First-principles data

[PET-MAD-S 1.6 (machine-learned potential)] Pt2GeBi [Pbcm, #57]: volume per atom = 20.0 Å³ per atom